DFT results

Compound, Symmetry, Case, Theory, Remark, Result
hafnon (HfO4Si), -, "F–Si defect pair (F_O–Si_Hf), charge 0, spin 1/2, about C1 symmetry", r2SCAN on HSE06 geometries, -, total net spin on fluorine atoms 0.04 electrons; total net spin on hafnium atoms 0.01 electrons; total net spin on oxygen atoms 0.31 electrons; total net spin on silicon atoms 0.65 electrons
cubic O3Y2, -, "F–N defect pair (F_O–N_O), charge -1, spin 1/2, about C1 symmetry", hybrid DFT (HSE06), this charge is never the stable one, total net spin on fluorine atoms 0.10 electrons; total net spin on nitrogen atoms 0.00 electrons; total net spin on oxygen atoms 0.34 electrons; total net spin on yttrium atoms 0.56 electrons
monoclinic HfO2, P21/c, "F on O's site next to Sc on Hf's site, charge +1, spin 1/2, on the O site with 3 Hf at a mean 2.08 Å, about C1 symmetry", r2SCAN on HSE06 geometries, -, total net spin on fluorine atoms 0.01 electrons; total net spin on hafnium atoms -0.04 electrons; total net spin on oxygen atoms 1.05 electrons; total net spin on scandium atoms -0.01 electrons
wurtzite GaN, P63mc, "In on Ga's site next to interstitial F, charge 0, spin 1/2, about C1 symmetry", PBEsol on HSE06 geometries, this charge is never the stable one, total net spin on fluorine atoms 0.08 electrons; total net spin on gallium atoms 0.01 electrons; total net spin on indium atoms 0.00 electrons; total net spin on nitrogen atoms 0.91 electrons